DFT results

Within DFT-r2SCAN, Ni2Mn3O8 (space group P-1) is found to have a heat of formation of -1.78 eV atom⁻¹. Ni3Ga2Sb4 (space group P21/c) was studied in r²SCAN+rVV10, where its heat of formation equals -0.16 eV atom⁻¹. Within DFT-r2SCAN, NbC8 (space group P6/mmm) is found to have a heat of formation of 0.33 eV atom⁻¹. SrIn2SnN4 (space group R3m) was studied in DFT-r2SCAN, where its heat of formation equals -0.23 eV atom⁻¹.